Calculated properties

crystal; space group; case; functional; remark; result
cubic TiC (titanium carbide); Fm3̄m, cubic; interstitial phosphorus diffusion, at rest P takes a site of C and pushes that atom out, under 1 bar each of PH3 and H2, as if the solution stayed dilute and no compound formed; RPBE + harmonic transition-state theory on rescaled r2SCAN geometries and vibrations; "not checked against measurements; the lowest interstitial has a host atom off its site, which may take a high barrier to reach; in the undisturbed crystal it would dissolve less, bind to vacancies more strongly and perhaps move faster; a lower path may have been missed; reaching this path from the most stable site may cost more"; "log10 permeability in atoms/(m·s) at 100 °C -76.3; log10 permeability in atoms/(m·s) at 400 °C -32.0; log10 permeability in atoms/(m·s) at 800 °C -11.3"
amorphous In-Ga-Zn oxide (In:Ga:Zn = 2:1:1); -; "Ga atom (with a share of the trapped electrons; neighbours O at 1.96, 2.00, 2.03 and 2.22 Å; nearest metal Ga at 2.48 Å; 1.63 Å from the defect) at an O vacancy holding one H (charge -1; as H on metal; the missing O was bonded to 1 In, 2 Ga and 1 Zn; nearest metals Ga at 1.6 Å, Ga at 1.6 Å, Zn at 2.1 Å, In at 2.1 Å and In at 3.7 Å)"; r2SCAN ΔSCF; "not checked against measurements; a learned potential made the glass; it may ionize in a larger cell; metals trap two of the electrons, and in HSE06 such forms are almost never as stable as charge +1; without the cell's charged background, about 0.2 eV higher per unit of positive charge"; ΔEB(Ga 2p) with respect to the pristine-film Ga average -0.18 eV
bond-breaking step that turns adsorbed CH₃CHCH₂ into adsorbed CH₃CCH₂ plus hydrogen adatom on Hf/N-terminated HfN(100); -; -; rev-vdW-DF2; not checked against measurements; reaction energy for separately adsorbed reactants and products 0.18 eV
amorphous mixed oxide of indium, gallium and zinc in the atomic proportions 4:1:1; -; "In atom (bonded to 5 O; 2.70 Å from the defect) at interstitial H (charge -1; as a hydroxyl; nearest metals In at 2.6 Å, In at 2.7 Å, In at 2.7 Å, In at 2.7 Å and In at 2.7 Å)"; DFT-r2SCAN; "not checked against measurements; a learned potential made the glass; the structure isn't a minimum in HSE06; it may ionize in a larger cell; metals trap two of the electrons, and in HSE06 such forms are almost never as stable as charge +1; without the cell's charged background, about 0.2 eV higher per unit of positive charge; with the core hole its sign may differ"; "initial-state In 1s core-level binding energy shift relative to the In average in the defect-free film 0.17 eV; In 1s binding energy shift in the initial-state approximation, relative to the same atom without the defect 0.27 eV"
the reaction cyclo[C(CHO)CHCHCHCH]* → cyclo[C(CO)CHCHCHCH]* + H* on Ir(100); -; -; rev-vdW-DF2; not checked against measurements; reaction energy for separately adsorbed reactants and products -0.18 eV
amorphous In-Zn-O with In:Zn = 2:1; -; "O atom (neighbours Zn at 1.98 Å (which has 3 O), Zn at 2.09 Å (5 O), In at 2.20 Å (6 O), In at 2.23 Å (5 O); 2.45 Å from the defect) at an O vacancy (charge 0; the missing O was bonded to 3 In and 1 Zn; nearest metals In at 1.7 Å, Zn at 1.8 Å, In at 2.2 Å, In at 3.0 Å and In at 3.3 Å), 1 eV broadening, energy scale calibrated to ZnO's measured peak"; r2SCAN with a full core hole; "such values missed their lab check; a learned potential made the glass; it may ionize in a larger cell"; "O K-edge XANES onset energy at σ = 0.25 Mb 530.91 eV; centre of gravity of the oxygen K-edge X-ray absorption spectrum over 528–548 eV 538.27 eV; energy position of peak 1 of 3 in the O K-edge X-ray absorption near-edge structure 532.9 eV; energy of the 2nd of 3 peaks in the O K-edge XANES 534.6 eV; E_peak (O K-edge absorption, peak 3 of 3) 537.8 eV"
Ti(NMe2)4 adsorbed on bare hexagonal La2O3(0001); -; coverage 0.83 per nm², intact; r2SCAN+rVV10; -; "shortest bond from adsorbate N to surface La 2.73 angstrom; shortest bond from adsorbate Ti to surface O 2.00 angstrom; largest Ti-N bond length change upon adsorption 0.126 angstrom; largest C-N bond length change upon adsorption 0.020 angstrom"
bare In0.5Ga0.5As(110); -; Cl atom (bonded to Hf, and to Ga of the surface) of intact adsorbed HfCl4, coverage 0.69 per nm²; r2SCAN ΔSCF on r2SCAN+rVV10 geometries; "its lab check passed, but had no case like this; the alloy is an ordered stand-in"; Cl 2p3/2 binding energy (referenced to the vacuum level of the adsorbate-free surface, calibrated to one measured line) 203.79 eV
antipolar orthorhombic (Pbca) ZrO2 with In on 6.25% of the cation sites and compensating vacancies on 1.56% of the O sites; -; clamped to the polar phase's (111) plane at -2% biaxial strain, in its own lowest orientation, one quasi-random Zr30In2O63 cell; r2SCAN+rVV10; not checked against measurements; energy relative to the polar orthorhombic Pca2_1 film -15.0 meV per formula unit
the reaction CCO* → CO* + C* on Mo(321) precovered with 18.9 O per nm²; -; 1.11 nm² cell; r2SCAN+rVV10//rev-vdW-DF2; "the same calculation in rev-vdW-DF2 missed its lab check on clean surfaces' barriers; the surface itself rearranges; the layer rearranges into a higher form than its reference, and a lower one may exist; an adsorbed state may be short-lived; the layer has a lower arrangement that the search missed; counts from the reactant's rearranged layer; may include a further rebuilding of the surface"; reverse barrier referenced to the products adsorbed separately 3.69 eV
dissociation of adsorbed TaCl into adsorbed Ta and Cl on Si-terminated TaSi₂(101̄2) precovered with 5.2 Cl per nm²; -; 1.53 nm² cell; harmonic transition-state theory on RPBE//rev-vdW-DF2; "the layer rearranges into a higher form than its reference, and a lower one may exist; the barrier may be too high, as the path starts above the reactants' lowest state; the saddle has no imaginary mode on a rigid slab; the surface itself rearranges; the barrier may be too low, as DFT didn't follow the whole path"; "log10 of the forward rate constant in s⁻¹ at 200 °C -29.4; log10 of the forward rate constant in s⁻¹ at 300 °C -22.1; log10 of the forward rate constant in s⁻¹ at 400 °C -17.0"
RuCl4* → RuCl3* + Cl* on Ru(0001) precovered with 9.8 O/nm²; -; 1.02 nm² cell; RPBE//rev-vdW-DF2; -; "activation energy from the adsorbed reactant 0.31 eV; transition-state energy relative to the gas-phase reactant 0.13 eV; change in transition-state energy from the clean surface, with both energies relative to the gas 3.76 eV"